Computed values

At the DFT-r2SCAN level, ZrSi5C6 (space group P3m1) (remark: doubtful: it includes the strain energy of another functional's geometry) shows an energy of formation of -0.21 eV per atom.